Calculated properties

formula	space group	method	remark	formation energy [eV/atom]
Ga3P2Sb	Cm, No. 8	r2SCAN+SOC	doubtful: it includes the strain energy of another functional's geometry	-0.36
HfMoPtS6	P3m1, No. 156	BEEF-vdW	-	-0.83
HgBe4Se2Te3	R3m, No. 160	PBEsol	-	-0.34
W2IrCo	Pmmm, No. 47	PET-OMat-S (machine-learned potential)	-	-0.10